{"formula": "low-density a-InGaZnO4 model with ρ = 4.75 g·cm⁻³", "case": "O atom (bonded to 2 In and 1 Ga; 3.57 Å from the defect) at an O vacancy (charge 0; the missing O was bonded to 3 In; nearest metals In at 1.8 Å, In at 1.9 Å, In at 2.3 Å, Ga at 3.2 Å and Zn at 3.6 Å)", "xc": "DFT (r2SCAN)", "remark": "such values missed their lab check; a learned potential made the glass", "quadrupole coupling C_Q of ¹⁷O [MHz]": 5.14, "field-gradient asymmetry η": 0.59}